Within r2SCAN meta-GGA, C$_\text{P}$ (8-fold site) in La$_{2}$Cu$_{2}$P$_{3}$ (space group No. 2) (1-in-12 replacement) is found to have a ΔE$_{sub}$ of 3.31 eV.

Within r2SCAN+SOC, Zn substituting for Au (site 2 of 3) in La2Au4Ga3Al (space group C222) (1 in 12) (remark: doubtful: it includes the strain energy of another functional's geometry) is found to have a ΔE$_{sub}$ of 0.37 eV.

Se substituting for Te in Pt2AuTe3 (space group P-3m1) (1 in 18) was studied in PET-OMat-S (machine-learned potential), where its ΔE$_{sub}$ equals 0.03 eV.

Within r2SCAN meta-GGA, Cr$_\text{Ta}$ in cubic Laves phase TaCo$_{2}$ (1-in-8 replacement) is found to have a ΔE$_{sub}$ of 0.39 eV.

Within DFT (PBEsol), S substituting for As (next to 1 Al and 3 Ga) in Ga2Al2N3As (space group P1) (1 in 4) is found to have a ΔE$_{sub}$ of -1.04 eV.

Co$_\text{Sn}$ in zeta′-Au$_{5}$Sn (1-in-4 replacement) was studied in DFT-LDA (remark: doubtful: it includes the strain energy of another functional's geometry), where its ΔE$_{sub}$ equals 1.77 eV.

Bi$_\text{Si}$ in NiSi (space group No. 59) (1-in-16 replacement) was studied in SG4, where its ΔE$_{sub}$ equals 3.63 eV.

Zr$_\text{Y}$ in YCu$_{2}$BiO$_{2}$Se$_{2}$ (space group No. 99) (1-in-4 replacement) was studied in r2SCAN meta-GGA, where its ΔE$_{sub}$ equals 2.27 eV.

Within PET-OMAD-S (machine-learned potential), Si$_\text{In}$ in InGa$_{3}$As$_{4}$ (space group No. 156) (1-in-4 replacement) is found to have a ΔE$_{sub}$ of 0.26 eV.

Within HSE06 hybrid DFT, Au$_\text{Cd}$ in wurtzite-stannite Cu$_{2}$CdSiSe$_{4}$ (1-in-4 replacement) (remark: doubtful: it includes the strain energy of another functional's geometry) is found to have a ΔE$_{sub}$ of 2.13 eV.

Within HSE06+D3(BJ), O$_\text{S}$ (site 1 of 2) in TaS$_{2}$ (space group No. 166) (1-in-16 replacement) is found to have a ΔE$_{sub}$ of -1.30 eV.

C substituting for N in In5AlNP5 (space group P1) (1 in 4) was studied in r2SCAN+D3(BJ)-ATM (remark: doubtful: it includes the strain energy of another functional's geometry), where its ΔE$_{sub}$ equals 2.24 eV.

Sn$_\text{Ga}$ (next to 3 As and 1 Sb) in In$_{2}$GaAs$_{2}$Sb (space group No. 1) (1-in-6 replacement) was studied in DFT-LDA (remark: doubtful: it includes the strain energy of another functional's geometry), where its ΔE$_{sub}$ equals 0.77 eV.

Sb$_\text{Sn}$ (next to 3 Ge and 1 Sn) in Sn$_{3}$Ge$_{5}$Si$_{4}$ (space group No. 8) (1-in-9 replacement) was studied in TPSS (remark: doubtful: it includes the strain energy of another functional's geometry), where its ΔE$_{sub}$ equals 0.31 eV.

Within PET-OMat-S (machine-learned potential), Sr$_\text{K}$ (site 3 of 3) in K$_{3}$NaZn$_{2}$Sn$_{2}$ (space group No. 6) (1-in-12 replacement) is found to have a ΔE$_{sub}$ of -0.36 eV.

Within DFT (PBEsol), W$_\text{Si}$ in Co$_{3}$Si (space group No. 194) (1-in-6 replacement) is found to have a ΔE$_{sub}$ of 1.34 eV.